{"formula": "2H-molybdenum(IV) selenide", "case": "indium at the molybdenum position (In_Mo)", "xc": "r2SCAN+rVV10", "remark": "this charge state isn't settled", "shortest In–Se separation, defect charge 0 [angstrom]": 2.66, "In displacement from the ideal lattice site, charge state 0 [angstrom]": 0.08, "shortest In–Se separation, defect charge -1 [angstrom]": 2.66, "In displacement from the ideal lattice site, charge state -1 [angstrom]": 0.07}
{"formula": "α-germanium monoselenide", "case": "indium at the germanium position (In_Ge)", "xc": "HSE", "shortest In–Se separation, defect charge +1 [angstrom]": 2.67, "In displacement from the ideal lattice site, charge state +1 [angstrom]": 0.50, "shortest In–Se separation, defect charge 0 [angstrom]": 2.72, "In displacement from the ideal lattice site, charge state 0 [angstrom]": 0.30, "shortest In–Se separation, defect charge -1 [angstrom]": 2.83, "In displacement from the ideal lattice site, charge state -1 [angstrom]": 0.39}
{"formula": "2H-tungsten(IV) selenide", "case": "indium at the tungsten position (In_W)", "xc": "r2SCAN+rVV10", "remark": "this charge state isn't settled", "shortest In–Se separation, defect charge -1 [angstrom]": 2.65, "In displacement from the ideal lattice site, charge state -1 [angstrom]": 0.07}